Computed values

At the DFT-r2SCAN level, Hf3NbGa2N2 (P3m1, No. 156) shows a lowest zone-centre optic mode frequency (negative when imaginary) of 61.87 1/cm.
According to SevenNet-l3i5 (machine-learned potential), SrMgBiH (P4/nmm, No. 129) has a lowest zone-centre optic mode frequency (negative when imaginary) of 31.45 1/cm.
At the revPBE0 level, 15R-SiC (+1.6% [11-20] uniaxial strain) shows a lowest zone-centre optic mode frequency (negative when imaginary) of 168.4 1/cm.
According to PET-OMat-S (machine-learned potential), InGa3P2As2 (Pm, No. 6) (lattice parameters set to InGa3P2Sb2 values) has a lowest zone-centre optic mode frequency (negative when imaginary) of 51.91 1/cm.
According to DFT-HSE06, LaFe2Ge2 (I4/mmm, No. 139) (+1.6% [100] uniaxial strain) has a lowest zone-centre optic mode frequency (negative when imaginary) of 105.2 1/cm.
According to DFT-PBEsol, Ti2RuAl3 (P3m1) has a lowest zone-centre optic mode frequency (negative when imaginary) of 39.97 1/cm.
According to DFT-HSE06, epsilon-Ti2N (P42/mnm) (-1.5% uniaxial strain along [110]) has a lowest zone-centre optic mode frequency (negative when imaginary) of 75.74 1/cm.
According to DFT-HSE06, LaPdNiZn (R3m, No. 160) has a lowest zone-centre optic mode frequency (negative when imaginary) of 77.79 1/cm.
According to SevenNet-0 (machine-learned potential), Pb5Se4Te (C2/m, No. 12) (ε = +1.5% along [001], all other strain components zero) has a lowest zone-centre optic mode frequency (negative when imaginary) of 29.04 1/cm.
At the DFT-HSE06 level, Hf4C (Pm-3m, No. 221) shows a lowest zone-centre optic mode frequency (negative when imaginary) of -70.19 1/cm.
According to DFT-r2SCAN, LiAgZnSiSe3Te (P1, No. 1) has a lowest zone-centre optic mode frequency (negative when imaginary) of 46.57 1/cm.
At the PET-OMat-S+D3(BJ) (machine-learned potential) level, CaAgSCl (R-3m, No. 166) shows a lowest zone-centre optic mode frequency (negative when imaginary) of 51.62 1/cm.